Simulation summary

Crystal	Case	Functional	Remark	Result
α-cristobalite SiO2(101) with 4.9 single silanols per nm²	band of the bend of OH bonded to Si and Y (one mode per cell) at the reacting site after the step Y-O-H* + HfCl4 → Y-O-HfCl3* + HCl (earlier: YCp3 binds at O-H and loses Cp as CpH, then H2O replaces the grafted group's Cp with OH, releasing CpH (twice)), 1.6 nm² cell	r²SCAN+rVV10	not checked against measurements; one OH had gained or lost an atom beforehand, which the equation doesn't show; the product may have lower forms	infrared intensity I⊥ (per cell, field perpendicular to the surface plane) 62 km/mol
hydroxylated α-Al2O3(0001), with 15.3 bridging OH per nm²	band of the rock of CH3 bonded to N (mixed with the bend of OH bonded to two Al; antisymmetric N-C stretch of CH3 bonded to N; the 2nd highest in wavenumber of 3 such; 2 modes per cell) at the reacting site after the step O-H* + SiMe2(NMe2)2 → O-SiMe2(NMe2)* + HNMe2, 1.4 nm² cell	GGA-PBEsol	not checked against measurements; the product may have lower forms; rough, from few k-points	integrated IR absorption intensity per cell, summed over both in-plane polarisations 42 km/mol
hydroxylated monoclinic HfO2(001), with 7.6 bridging OH per nm²	band of the bend of OH bonded to two Hf and Mo (mixed with the bend of OH bonded to two Hf; the higher in wavenumber of 2 such; one mode per cell) at the reacting site after the step O-H* + MoO2Cl2 → O-MoO2Cl* + HCl, 1.1 nm² cell	GGA-PBEsol	not checked against measurements; the product may have lower forms	infrared intensity I⊥ (per cell, field perpendicular to the surface plane) 51 km/mol
bare Mo(110) surface	band of the torsion of CH3 bonded to three Mo (one mode per cell) at the reacting site after the step NMe2* → NMe* + CH3* (earlier: NMe2 is adsorbed alone), computational cell 1.1 nm² in area	GGA-PBEsol	not checked against measurements; the product may have lower forms	infrared intensity I⊥ (per cell, field perpendicular to the surface plane) 0.0 km/mol
amorphous InGaZnO4 with 6.9 OH/nm²	band of the scissor of SiH2 bonded to two O (one mode per cell) at the reacting site after the step O-H* + O-SiH2(NEt2)* → (O)2SiH2* + HNEt2 (earlier: SiH2(NEt2)2 binds at O-H and loses NEt2 as HNEt2), computational cell 1.2 nm² in area	rev-vdW-DF2	not checked against measurements; one small patch, and a learned potential made the glass; the product may have lower forms	infrared intensity I⊥ (per cell, field perpendicular to the surface plane) 44 km/mol
Si(100)-(2×1) surface made up of H–Si–Si–OH dimers with all OH groups on one side of the row	band of the symmetric C-H stretch of CH3 bonded to C (3 modes per cell) at the reacting site after the step O-H* + Hf(NEtMe)4 → O-Hf(NEtMe)3* + HNEtMe, computational cell 1.2 nm² in area	r²SCAN+rVV10	not checked against measurements; the product may have lower forms	infrared intensity I⊥ (per cell, field perpendicular to the surface plane) 13 km/mol
β-Si3N4(0001) with 6.0 NH2 and 6.0 NH per nm²	band of the N-H stretch of NH bonded to two Si (one mode per cell) at the reacting site after the step N-H* + HfBr4 → N-HfBr3* + HBr, 1.5 nm² cell	rev-vdW-DF2	not checked against measurements; the product may have lower forms	infrared intensity I⊥ (per cell, field perpendicular to the surface plane) 0.2 km/mol
bare Ru(0001)	band of the in-plane vibration of H bonded to three Ru (2 modes per cell) at the reacting site after the step Pt(MeCp)Me3 → C9H15Pt* + H* (Pt(MeCp)Me3 dissociates at a C-H bond of the ring's methyl), 1.0 nm² cell	rev-vdW-DF2	not checked against measurements; the product may have lower forms	infrared intensity I⊥ (per cell, field perpendicular to the surface plane) 3.9 km/mol
clean Si0.75Ge0.25(001)-2×1	band of the antisymmetric Si-H stretch of SiH3 bonded to Si (one mode per cell) at the reacting site after the step SiH4(g) → SiH3* + H* (at the two atoms of one dimer (bare Si and bare Si)), 2.4 nm² cell	GGA-PBEsol	not checked against measurements; the product may have lower forms	infrared intensity I⊥ (per cell, field perpendicular to the surface plane) 0.6 km/mol
GaN(10-10), with one F on each top Ga and one H on each top N	band of the bend of NH bonded to three Ga (12 modes per cell), computational cell 1.0 nm² in area	r²SCAN+rVV10	not checked against measurements	infrared intensity I⊥ (per cell, field perpendicular to the surface plane) 10 km/mol
bare Al(111)	band of the rock of CH3 bonded to Si (the 3rd highest in wavenumber of 3 such; one mode per cell) at the reacting site before the step SiMe3* → SiMe2* + Me* (earlier: SiMe3(NMe2) dissociates at its bond to NMe2), 1.1 nm² cell	GGA-PBEsol	not checked against measurements	infrared intensity I⊥ (per cell, field perpendicular to the surface plane) 0.0 km/mol
NH2/H-terminated AlN(10-10) (one NH2 on each surface Al, one H on each surface N)	band of the N-H stretch of weakly hydrogen-bonded NH bonded to three Al (one mode per cell) at the reacting site before the step N-H* + N-Hf(NH2)3* → (N)2Hf(NH2)2* + NH3 (earlier: HfCl4 binds at N-H and loses Cl as HCl, then NH3 replaces the grafted group's Cl with NH2, releasing HCl (three times)), computational cell 0.9 nm² in area	GGA-PBEsol	not checked against measurements; another conformer than in r2SCAN+rVV10	infrared intensity I⊥ (per cell, field perpendicular to the surface plane) 15 km/mol
bare Ir(111) surface	band of the antisymmetric Mo-F stretch of F bonded to Mo (the lower in wavenumber of 2 such; one mode per cell) at the reacting site after the step MoF6 → MoF5* + F*, computational cell 1.0 nm² in area	rev-vdW-DF2	not checked against measurements; the product may have lower forms	infrared intensity I⊥ (per cell, field perpendicular to the surface plane) 0.1 km/mol
otherwise hydrogen-terminated Ge(110) surface	band of the Ge-H stretch of GeH bonded to three Ge (one mode per cell) beside the reacting site before the step SiH3CH3(g) → SiH2CH3* + H* (at two bonded surface atoms (bare Ge and bare Ge)), computational cell 1.4 nm² in area	r²SCAN+rVV10	not checked against measurements	infrared intensity I⊥ (per cell, field perpendicular to the surface plane) 17 km/mol
hydroxylated (001) surface of monoclinic ZrO2 with 7.5 bridging OH groups per nm²	band of the O-H stretch of hydrogen-bonded OH bonded to two Zr (the higher in wavenumber of 2 such; one mode per cell) at the reacting site after the step O-H* + MoO2Cl2 → O-MoO2Cl* + HCl, computational cell 1.1 nm² in area	r²SCAN+rVV10	not checked against measurements; the product may have lower forms	infrared intensity I⊥ (per cell, field perpendicular to the surface plane) 2.2 km/mol